Computed values

crystal; case; method; remark; ΔE_seg for the most stable segregation site, bulk W substitutional reference (negative = attractive) [eV]
P at the Σ9 (114)[1-10] symmetric tilt grain boundary in bcc W; one solute atom per 0.85 nm²; r²SCAN; this method missed its lab check; -3.01